When gaseous NMe3⁺ (doublet, cation of: trimethylamine) is calculated with ωB97X-D3(BJ), the q_Hirshfeld per CH3 group is 0.30 e, the N Hirshfeld charge is 0.10 e, the spin population on each CH3 group (Hirshfeld) is 0.12 and the Hirshfeld ρs(N) is 0.65.
When gaseous Me2S2⁺ (doublet, cation of: dimethyl disulfide) is calculated with ωB97X-D3(BJ), the q_Hirshfeld per CH3 group is 0.22 e, the Hirshfeld net atomic charge on each sulfur is 0.28 e, the spin population on each CH3 group (Hirshfeld) is 0.04 and the Hirshfeld spin on each S is 0.46.
We ran ωB97X-D3(BJ) on gaseous Et2S2⁻ (doublet, anion of: diethyl disulfide) and found that its q_Hirshfeld per CH3 group is -0.08 e, its q_Hirshfeld per CH2 group is -0.10 e, its Hirshfeld net atomic charge on each sulfur is -0.32 e, its spin population on each CH3 group (Hirshfeld) is 0.00, its spin population on each CH2 group (Hirshfeld) is 0.04 and its Hirshfeld spin on each S is 0.46.
We ran ωB97X-D3(BJ) on gaseous HNMe2⁺ (doublet, cation of: dimethylamine) and found that its q_Hirshfeld per CH3 group is 0.34 e, its Hirshfeld partial charge on the NH unit is 0.31 e, its spin population on each CH3 group (Hirshfeld) is 0.15 and its unpaired spin population on the NH group from Hirshfeld analysis is 0.70.
When gaseous MeOCH2CH2OMe (name: 1,2-dimethoxyethane) is calculated with ωB97X-D3(BJ), the q_Hirshfeld per CH3 group is 0.10 e, the Hirshfeld net atomic charge on each oxygen is -0.18 e and the q_Hirshfeld per CH2 group is 0.08 e.
We ran ωB97X-D3(BJ) on gaseous Hacac (name: acetylacetone (enol)) and found that its q_Hirshfeld per CH3 group is 0.08 e, its least positive Hirshfeld partial charge on a single carbon atom bearing no hydrogen is 0.11 e, its highest Hirshfeld charge among C atoms not bonded to H is 0.14 e, its Hirshfeld partial charge on the OH unit is -0.04 e, its Hirshfeld partial charge on the CH unit is -0.10 e and its charge from Hirshfeld population analysis on the O atom with no H attached is -0.26 e.
We ran ωB97X-D3(BJ) on gaseous dmae (name: 2-dimethylaminoethoxyl radical) and found that its q_Hirshfeld per CH3 group is 0.08 e, its N Hirshfeld charge is -0.14 e, its lowest CH2 Hirshfeld group charge is 0.07 e, its highest Hirshfeld charge on any CH2 group is 0.11 e, its O Hirshfeld charge is -0.20 e and its spin population on each CH3 group (Hirshfeld) is 0.03.